At the LAK on r2SCAN geometries level, a Zn atom (bonded to 6 O at 2.03 to 2.37 Å) in melt-quenched amorphous InGaZnO4 (quench rate 270 K/ps) (defect-free, quenched sample 4) (remark: such values missed their lab check; a learned potential made the glass) shows a QCC C_Q for Zn-67 of 12.0 MHz.

At the r2SCAN level, a Zn atom (bonded to 4 O; 2.31 Å from the defect) at an O vacancy (charge +2; the missing O was bonded to 1 In and 3 Zn; nearest metals Zn at 2.0 Å, Zn at 2.3 Å, In at 2.6 Å, Zn at 2.7 Å and Zn at 3.3 Å) in amorphous indium zinc oxide with an atomic In:Zn ratio of 1:3 (remark: such values missed their lab check; a learned potential made the glass) shows a QCC C_Q for Zn-67 of 41.1 MHz and an electric field gradient asymmetry parameter of 0.56.